Computed values

Calculations on AlZn3(11-20) surface in R-3m, rhombohedral (7.0 Å slab) with LDA yield a work function of 4.08 eV.
Calculations on Ni5Si2(010) surface in Cccm, orthorhombic (11.0 Å slab) with r2SCAN+rVV10 yield a work function of 4.55 eV.
Calculations on As2Sc3(010) surface in Pnma, orthorhombic (7.7 Å slab) with LDA yield a work function of 3.64 eV.
With LDA, we obtain for Al3V2(001) surface in P4132, cubic (11.6 Å slab) a work function of 4.37 eV.